DFT results

* Au8In2Ge (Immm), (001) surface, 11.8 Å film: TM (remark: doubtful: it includes the strain energy of another functional's geometry) γ$_{surf}$ 1.3 J/m2
* CdInSbSe (R3m), (11-20) surface, 11.2 Å film: DFT (r2SCAN) γ$_{surf}$ 0.4 J/m2
* Au$_3$GeSc$_4$(10-10) surface (R-3m, no. 166), 6.8 Å film: r²SCAN+SOC (remark: doubtful: it includes the strain energy of another functional's geometry) γ$_{surf}$ 1.3 J/m2
* In$_2$Te$_3$(10-11) surface (R-3c, no. 167), 9.2 Å film: DFT (PBEsol) (remark: doubtful: the cells may differ in a second way, such as a distortion that only some of them made, so their differences needn't come from the stated change) γ$_{surf}$ 0.1 J/m2
* Al$_3$Y$_4$Zn(1 1 0) surface (P4/mmm, no. 123), 10.0 Å film: HSEsol (remark: doubtful: it includes the strain energy of another functional's geometry) γ$_{surf}$ 1.2 J/m2
* AgZnGaS3 (Cm), (010) surface, 9.5 Å film: DFT (PBEsol) γ$_{surf}$ 0.4 J/m2
* CdHg4SSe4 (Imm2), (100) surface, 8.6 Å film: DFT (PBEsol) γ$_{surf}$ 0.2 J/m2
* Ag$_2$BaSe$_2$SiTe$_2$(1 1 0) surface (Fmm2, no. 42), 3.6 Å film: DFT (r2SCAN) γ$_{surf}$ 0.3 J/m2
* AgAu(0 0 1) surface (Pmma, no. 51), 15.0 Å film: r²SCAN+rVV10+SOC (remark: doubtful: it includes the strain energy of another functional's geometry) γ$_{surf}$ 1.3 J/m2
* LaRhNiSnSb (P4/nmm), (100) surface, 4.4 Å film: SG4 (remark: doubtful: it includes the strain energy of another functional's geometry) γ$_{surf}$ 1.1 J/m2
* PuRu$_2$Si$_2$(1 0 0) surface (I4/mmm, no. 139), 6.1 Å film: DFT (LDA) (remark: doubtful: it includes the strain energy of another functional's geometry) γ$_{surf}$ 2.4 J/m2
* Cu$_4$MnSe$_4$(0 0 1) surface (I-42m, no. 121), 22.2 Å film: DFT (PBEsol) γ$_{surf}$ 0.7 J/m2